According to r²SCAN, quasi-harmonic to first order, SrLaMnNbO6 in Pc, No. 7 has a mean linear thermal expansion at 300 K by r2SCAN of 8.5 10⁻⁶/K, a mean linear thermal expansion from 300 to 1000 K by r2SCAN of 9.5 10⁻⁶/K, a mean Grüneisen parameter at 300 K by r2SCAN of 1.41 and a thermal pressure coefficient at 300 K by r2SCAN of 3.64 MPa/K.
According to strained cells' levels (r²SCAN, without spin-orbit coupling), CuMgInTe3 in C222_1, No. 20 (temperature: 600, bands: hse06, carriers: holes, doping: 19) has a holes' deformation potential of 1.1 eV.
At the r2SCAN level, zinc-blende MgTe shows a density of 3.71 g/cm³ and an energy above competing phases of -525 meV/atom. When MgTe (wurtzite, P63mc) is measured, the density is 3.85 g/cm³.
According to phonons at Γ and the response to a field (r²SCAN), Ca2BiScO6 in P2_1/c, No. 14 has a static permittivity, as AMSET was given it of 22.0 and a polar phonon's effective energy of 63 meV.